Crystal & Symmetry & Functional & Critical temperature within the anisotropic Migdal–Eliashberg formalism [K] \\
\hline
HfReTc & Imma & anisotropic Eliashberg theory in PBEsol & 14.6 \\